Simulation summary

DFT (PBEsol) gives Cl migration along the coincidence-lattice interface of Cu(111) with Si-terminated 3C-SiC(111) (13:9 supercell match, relative rotation 13.9°, with the strain (-1.4% and -1.4%) applied to SiC) (remark: the same calculation in r2SCAN missed its lab check; an idealized interface) an energy of Cl in the substitutional position above its ground-state configuration there of 0.00 eV, an energy of the Cl–vacancy pair on the Cu lattice sites above the Cl ground-state configuration there of 0.32 eV and an energy of interstitial or interstitialcy Cl above the most favourable Cl configuration there of 2.14 eV.